Computed values

the bond scission of adsorbed SiHN(CH₃)₂ that gives SiN(CH₃)₂* and H* on molybdenum (110) was studied in optB88-vdW//rev-vdW-DF2 (remark: not checked against measurements), where its reaction energy (each species adsorbed separately) equals -0.38 eV.

Within rev-vdW-DF2, the elementary step CH₂CH* + O* → C₂H₂* + OH* on Ru(10-11) (remark: not checked against measurements) is found to have a reaction energy (each species adsorbed separately) of -0.09 eV.